Simulation summary

| compound | space group | case | method | remark | result |
|---|---|---|---|---|---|
| baddeleyite-type HfO₂ | - | Ta(Hf)-Hᵢ complex, charge +1, spin 1/2, about C1 symmetry, nucleus: O with 1 Ta at 2.15 Å and 3 Hf at 2.16 to 2.25 Å, 2.15 Å from the atom with the most spin | HSE | this charge is never the stable one | isotropic ¹⁷O hyperfine coupling a -1.06 MHz; axial ¹⁷O hyperfine coupling b (A∥ = a + 2b) -3.22 MHz; quadrupole coupling eQVzz/h of ¹⁷O 0.96 MHz; field-gradient asymmetry η 0.58; net spin on the atom (in its Voronoi cell) 0.028 electrons; net p spin on the atom (in its PAW sphere) 0.005 electrons |
| polar orthorhombic (Pca21) ZrO2 with N on 3.12% of the anion sites and compensating vacancies on 1.56% of the O sites | - | (111) film at 0% biaxial strain, Zr32O61N2 cell, uniform polarization reversal with the polar and spacer layers swapping roles | HSE06 on r2SCAN+rVV10 geometries | not checked against measurements | switching barrier 49.3 meV per formula unit |
| NH₄⁺-assisted cleavage by F⁻ of the Si–N bond in a Si(CH₃)₂(NH₂)-NHSiH₃ cluster representing SiCN in water | - | 3 extra explicit H2O, [preassociated etchant] = 1 M, associative mechanism | PBE0-D3(BJ)/SMD//B3LYP-D4 | this method missed its lab check; the change with temperature is unreliable; ωB97M-V's Si-N barriers are far below those from measured etch rates | log10 of the Eyring rate per bond in s⁻¹ (80 °C, 1 mol/L of preassociated etchant) 1.9 |
| Si | - | Se(Si)-Se(Si) complex, charge +1, spin 1/2, about D3d symmetry, nucleus: Si with 4 Si at 2.35 to 2.36 Å, 5.86 Å from the atom with the most spin, mean of 12 alike | r2SCAN on HSE06 geometries | probably depends on the cell's size; sensitive to the k-mesh; the isotropic part lacks core polarization | isotropic ²⁹Si hyperfine coupling a -9.80 MHz; axial ²⁹Si hyperfine coupling b (A∥ = a + 2b) -0.39 MHz |
| polar Pca2_1 Hf₀.₅Zr₀.₅O₂(001) slab between the (110) faces of two molybdenum electrodes shorted together | - | 8 cation planes thick, ordered alloy, bcc Mo strained to fit the film, single domain, polarization counted from cubic fluorite, with In in place of all the outermost cations and 1/2 O removed for each outermost cation at its top interface, at the top electrode | PBEsol on r2SCAN+rVV10 geometries | the same calculation in r2SCAN+rVV10 missed its lab check; an interface reacted; includes any change in the interface's bonding | change in the electron barrier on polarization switching (pointing away from the electrode minus toward it) 0.92 eV |
| a Si dangling bond (backed by two O and one Si) with Al in place of the Si near the interface of SiO2 on Si(001) (model 2) | - | 0.9 Å into the amorphous SiO2 from interface 1 | TASK | one site in one model; a metastable level in HSE06; the defect moves or rebonds away from this site; the carrier is trapped on other atoms nearby; the same calculation in HSE06 missed its lab check | transition level above valence band of Si (0/-1) 0.54 eV |
| initially bare α-MoO3(010), after replacing 0.8 O per nm² by S | - | reaction O(surface) + H2S(g) → S(surface) + H2O(g), lateral cell area of 1.29 nm² | r2SCAN+rVV10 | not checked against measurements; the slab may be too thin | mean reaction energy (from zero up to this coverage) -0.11 eV |
| breaking of the Si-O bond in SiF₃-OAl(OH)₃⁻ by OH⁻ in aqueous solution, with the anion as a cluster model of a silicate of Al | - | microsolvated by 3 extra waters, 1 mol/L etchant, associative route | PBE0-D3(BJ)/SMD//B3LYP-D4 | this method missed its lab check; continuum solvation is poor at so high a charge; includes the metal's uptake of water; the metal may hold too few waters; forms with a further bridge, which can be much lower, were left out | Gibbs energy of the fourth intermediate relative to the separated reactants (adduct, 25 °C) 26.8 kJ/mol; Gibbs energy of the fifth intermediate relative to the separated reactants (adduct, 25 °C) 2.1 kJ/mol; Gibbs energy of the sixth transition state relative to the separated reactants (Si-O breaks, 25 °C) 18.1 kJ/mol; Gibbs energy of the product complex relative to the separated reactants (25 °C) -22.3 kJ/mol |
| TiSi2 | Fddd | free-standing 1.24 nm thick (111) film, with a the shortest axis and c the longest, 20 atomic layers, both faces Si-terminated and cut 0.28 Å above the next Si layer, with 4.4 H atoms/nm² adsorbed in an ordered layer on the top face, 300 K, current along [1-10] | PBEsol on rescaled r2SCAN geometries | not checked against measurements | ballistic conductance per width 5.12 G₀/nm; ballistic conductance per cross-sectional area 0.321 ×10¹⁵ S/m²; ratio to the bulk's ballistic conductance per area 0.514; ratio to the bulk's conductivity (at the same constant relaxation time) 0.231 |
| unpassivated (0001) face of hexagonal La₂O₃ | - | ordered monolayer of the thiol C8H18S (R-SH → RS* + H*, R = octyl, H* on a surface anion) | rev-vdW-DF2 | this kind of calculation missed its lab check; at one density or more, includes a rearrangement of the surface | packing density with the lowest energy per molecule (out of 2.99, 3.74 and 4.99) 3.74 molecules/nm² |
| a 2-atom Ni cluster on monolayer 1T-PtSe2 | - | - | r2SCAN+rVV10 | this method missed its lab check; reactions weren't searched for, so a lower one may exist | energy of a form that breaks surface bonds, relative to the lowest intact form -1.05 eV |
| Al₃Ni₂ | P3̄m1, #164 | Fe(Al), energetically preferred site among the inequivalent ones | r²SCAN | not checked against measurements | solution energy (against bulk Fe and bulk Al) 1.66 eV |
| a-In-Zn-O (cation ratio In:Zn = 1:2) | - | Zn atom (with a share of the trapped electrons; neighbours O at 1.97, 1.97 and 2.22 Å; nearest metal Zn at 2.36 Å; 2.2 Å from the defect) at interstitial H (charge -1; as a hydroxyl; nearest metals Zn at 2.2 Å, Zn at 2.5 Å, Zn at 2.6 Å, In at 2.8 Å and In at 2.9 Å) | r²SCAN | a learned potential made the glass; it may ionize in a larger cell; metals trap two of the electrons, and in HSE06 such forms are almost never as stable as charge +1 | gain of s electrons in the atom's sphere (relative to the same atom without the defect) 0.09 |
| GaN | - | Re(Ga), charge +1, spin 1/2, about Cs symmetry, nucleus: Ga with 4 N at 1.92 to 2.00 Å, 3.1 Å from the atom with the most spin, mean of 4 alike | DD-PBE0 on HSE06 geometries | the isotropic part lacks core polarization | isotropic ⁶⁹Ga hyperfine coupling a 85.8 MHz; axial ⁶⁹Ga hyperfine coupling b (A∥ = a + 2b) 5.45 MHz |
| monoclinic ZrO₂ | - | Y(Zr), charge +1, spin 1, about C1 symmetry, nucleus: O with 2 Zr at 2.17 to 2.20 Å and 1 Y at 2.37 Å, with the most spin | HSE | a lower, rearranged state exists | principal ¹⁷O hyperfine value (smallest in size) 39.2 MHz; principal ¹⁷O hyperfine value (middle in size) 40.0 MHz; principal ¹⁷O hyperfine value (largest in size) -144 MHz; core-polarization part of the isotropic ¹⁷O hyperfine coupling 52.0 MHz |
| amorphous indium gallium zinc oxide with an atomic ratio of In:Ga:Zn = 2:1:1 | - | O atom (bonded to 3 In and 1 Ga; 3.77 Å from the defect) at an O vacancy holding two H (charge 0; as two H on metals; the missing O was bonded to 3 In; nearest metals In at 1.9 Å, In at 2.1 Å, In at 2.3 Å, In at 3.1 Å and Ga at 3.4 Å) | r²SCAN | such values missed their lab check; a learned potential made the glass | quadrupole coupling C_Q of ¹⁷O 1.72 MHz; field-gradient asymmetry η 0.01 |
| gaseous InBr2 | - | name: indium dibromide | binary-encounter-Bethe (BEB) theory on Hartree-Fock orbitals with an ωB97M-V threshold | this method missed its lab check | peak total electron-impact ionization cross section 11.8 Å² |
| zinc-blende InP | F-43m | Be on In's site next to P on In's site, charge +1, Cs symmetry, local vibrational mode: the 3rd highest of 14 found about its light atoms | r²SCAN | further local modes may be missing; the cell may be too small | share of the mode's kinetic energy (on the defect's P) 0.52; share of the mode's kinetic energy (on a P 2.27 Å from the defect's P, the higher in share of 2 such) 0.12; share of the mode's kinetic energy (on the defect's Be) 0.10; share of the mode's kinetic energy (on a P 2.28 Å from the defect's P) 0.08; share of the mode's kinetic energy (on a P 2.27 Å from the defect's P, the lower in share of 2 such) 0.05; share of the mode's kinetic energy (on a P 2.29 Å from the defect's P) 0.04 |
| amorphous indium gallium zinc oxide with an atomic ratio of In:Ga:Zn = 5:1:6 | - | In atom (bonded to 5 O at 2.08 to 2.38 Å), pristine, quenched model 6 | HSE06 on r2SCAN geometries | such values missed their lab check, which had only other elements; a learned potential made the glass | quadrupole coupling C_Q of ¹¹⁵In 315 MHz |
| ZrHfO₄ | Pc, #7 | Zn(Hf), polar orthorhombic phase, Hf and Zr in alternate (001) planes, charge -1, spin 1/2, about C1 symmetry, nucleus: Zr with 7 O at 2.01 to 2.28 Å, 2.28 Å from the atom with the most spin | HSE | this charge is never the stable one | quadrupole coupling eQVzz/h of ⁹¹Zr -36.9 MHz; field-gradient asymmetry η 0.47; net spin on the atom (in its Voronoi cell) -0.010 electrons; net s spin on the atom (in its PAW sphere) -0.002 electrons; net d spin on the atom (in its PAW sphere) -0.008 electrons |
| Mg diffusion along the Σ5 (001) twist grain boundary in fcc Cu | - | - | r²SCAN | this method missed its lab check | energy of the substitutional Mg above the most stable state of Mg there 0.00 eV; energy of the pair of substitutional Mg and a vacancy on Cu sites above the most stable state of Mg there 0.22 eV; energy of the Mg interstitial or interstitialcy above the most stable state of Mg there 0.56 eV |
| CH₃OH(ads) on Ir(111) with an initial acetylacetonate coverage of 3.1 per nm² | - | 1.61 nm² cell, acac: acetylacetonate | rev-vdW-DF2 | the layer has a lower arrangement that the search missed; the search may have missed a lower arrangement of the layer | net Bader charge on the adsorbate -0.02 e; work function change on adsorption 0.03 eV; highest harmonic wavenumber of the adsorbate 3529 cm-1 |
| Pt(111)/monoclinic HfO₂(010)/Pt(111) stack | - | Pt atom (bonded to 1 N at 2.04 Å and 7 Pt at 2.66 to 2.96 Å; bonded to the added N; in the electrode's outer plane) at interstitial N (1.2 Å outside the electrode's outer plane) in a stack | r²SCAN | one small model of the interface | Bader charge of Pt (ground state) 0.09 e |
| F-43m AlAs containing 3.4×10²⁰ cm⁻³ of C_As defects (1.56% of As sites) | - | neutral dopants arranged periodically, fixed undoped r2SCAN cell, without spin-orbit interaction | TASK on r2SCAN geometries | not checked against measurements | shift on doping of the lowest level into which the conduction band edge splits -0.004 eV; spectral weight of the lowest level into which the conduction band edge splits 66 %; shift on doping of the second-lowest level into which the conduction band edge splits 0.064 eV; spectral weight of the second-lowest level into which the conduction band edge splits 33 % |